r²SCAN predicts that an O atom (bonded to 1 In and 2 Ga; 2.97 Å from the defect) at interstitial H (charge -1; as H on metal; nearest metals In at 1.9 Å, In at 2.0 Å, Ga at 2.6 Å, In at 2.9 Å and Ga at 3.4 Å) in amorphous oxide of In and Ga in the atomic ratio 1:1 (remark: not checked against measurements; a learned potential made the glass; usually not the lowest form at this charge; includes a lasting rearrangement of the glass; without the cell's charged background, about 0.2 eV higher per unit of positive charge; with the core hole its sign may differ) has an initial-state ΔBE(O 1s) vs. the O mean in the defect-free film of -0.10 eV and an O 1s binding energy shift in the initial-state approximation, relative to the same atom without the defect of -0.12 eV.
r²SCAN predicts that an O atom (bonded to 1 Ga and 2 Zn; 3.98 Å from the defect) at interstitial H (charge -1; as a hydroxyl; nearest metals In at 2.5 Å, In at 2.7 Å, Zn at 2.7 Å, In at 2.8 Å and Ga at 3.0 Å) in amorphous InGaZnO_x (In/Ga/Zn molar ratio 2/1/1) (remark: not checked against measurements; a learned potential made the glass; metals trap two of the electrons, and in HSE06 such forms are almost never as stable as charge +1; includes a lasting rearrangement of the glass; without the cell's charged background, about 0.2 eV higher per unit of positive charge; with the core hole its sign may differ) has an initial-state ΔBE(O 1s) vs. the O mean in the defect-free film of 0.91 eV and an O 1s binding energy shift in the initial-state approximation, relative to the same atom without the defect of 0.73 eV.
r²SCAN gives an O atom (bonded to 1 In and 2 Ga; 3.64 Å from the defect) at interstitial H (charge +1; as a hydroxyl; nearest metals Ga at 2.5 Å, Ga at 2.5 Å, Zn at 2.6 Å, In at 2.9 Å and In at 3.2 Å) in low-density amorphous InGaZnO$_4$ (4.75 g/cm³) (remark: not checked against measurements; a learned potential made the glass; the structure isn't a minimum in HSE06; without the cell's charged background, about 0.2 eV higher per unit of positive charge; with the core hole its sign may differ) an initial-state ΔBE(O 1s) vs. the O mean in the defect-free film of 0.29 eV and an O 1s binding energy shift in the initial-state approximation, relative to the same atom without the defect of 0.15 eV.
r²SCAN gives an O atom (bonded to 1 In and 3 Zn; 2.70 Å from the defect) at an O vacancy (charge 0; the missing O was bonded to 1 Ga and 3 Zn; nearest metals Zn at 1.4 Å, Ga at 1.6 Å, Zn at 2.0 Å, Zn at 2.0 Å and Ga at 3.1 Å) in amorphous InGaZnO_x (In/Ga/Zn molar ratio 1/3/2) (remark: not checked against measurements; a learned potential made the glass; with the core hole its sign may differ) an initial-state ΔBE(O 1s) vs. the O mean in the defect-free film of -0.28 eV and an O 1s binding energy shift in the initial-state approximation, relative to the same atom without the defect of 0.43 eV.
r²SCAN gives an O atom (bonded to 3 In; 3.21 Å from the defect) at interstitial H (charge -1; as a hydroxyl; nearest metals Ga at 2.4 Å, In at 2.8 Å, In at 3.0 Å, In at 3.1 Å and In at 3.1 Å) in amorphous InGaZnO_x (In/Ga/Zn molar ratio 10/1/1) (remark: not checked against measurements; a learned potential made the glass; metals trap two of the electrons, and in HSE06 such forms are almost never as stable as charge +1; includes a lasting rearrangement of the glass; without the cell's charged background, about 0.2 eV higher per unit of positive charge; with the core hole its sign may differ) an initial-state ΔBE(O 1s) vs. the O mean in the defect-free film of -0.26 eV and an O 1s binding energy shift in the initial-state approximation, relative to the same atom without the defect of -0.23 eV.
r²SCAN gives an O atom (bonded to 1 Ga and 2 Zn; 2.65 Å from the defect) at interstitial H (charge -1; as H on metal; nearest metals Ga at 1.6 Å, Ga at 2.1 Å, Ga at 2.9 Å, Zn at 3.1 Å and Zn at 3.2 Å) in amorphous oxide of Ga and Zn in the atomic ratio 2:1 (remark: not checked against measurements; a learned potential made the glass; usually not the lowest form at this charge; includes a lasting rearrangement of the glass; without the cell's charged background, about 0.2 eV higher per unit of positive charge; with the core hole its sign may differ) an initial-state ΔBE(O 1s) vs. the O mean in the defect-free film of -0.74 eV and an O 1s binding energy shift in the initial-state approximation, relative to the same atom without the defect of -0.30 eV.
r²SCAN predicts that an O atom (bonded to 2 In, 1 Ga and 1 Zn; 3.90 Å from the defect) at an O vacancy holding one H (charge -1; as H on metal; the missing O was bonded to 2 In and 1 Ga; nearest metals In at 1.9 Å, In at 2.1 Å, Ga at 2.9 Å, In at 3.1 Å and Ga at 3.2 Å) in amorphous InGaZnO_x (In/Ga/Zn molar ratio 4/2/3) (remark: not checked against measurements; a learned potential made the glass; it may ionize in a larger cell; metals trap two of the electrons, and in HSE06 such forms are almost never as stable as charge +1; includes a lasting rearrangement of the glass; without the cell's charged background, about 0.2 eV higher per unit of positive charge; with the core hole its sign may differ) has an initial-state ΔBE(O 1s) vs. the O mean in the defect-free film of -0.02 eV and an O 1s binding energy shift in the initial-state approximation, relative to the same atom without the defect of 0.06 eV.
r²SCAN predicts that an O atom (bonded to 2 In and 1 Ga; 3.23 Å from the defect) at an O vacancy (charge 0; the missing O was bonded to 4 In; nearest metals In at 1.9 Å, In at 2.1 Å, In at 2.2 Å, Ga at 3.3 Å and In at 3.6 Å) in amorphous oxide of In and Ga in the atomic ratio 1:2 (remark: not checked against measurements; a learned potential made the glass; with the core hole its sign may differ) has an initial-state ΔBE(O 1s) vs. the O mean in the defect-free film of 0.27 eV and an O 1s binding energy shift in the initial-state approximation, relative to the same atom without the defect of 0.05 eV.